Simulation summary

| Crystal | Symmetry | Case | Method | Density of electronic states g(E) within roughly 0.4 eV on either side of the Fermi level [states/eV per atom] |
|---|---|---|---|---|
| CoAg$_{3}$Cu$_{2}$Sn$_{6}$ | P-3m1 | +3% [11-20] uniaxial strain | DFT-LDA | 0.471 |
| W2MoVS8 | Pmm2 | -3% biaxial strain in the (010) plane, other dimensions held | optB88-vdW | 0.245 |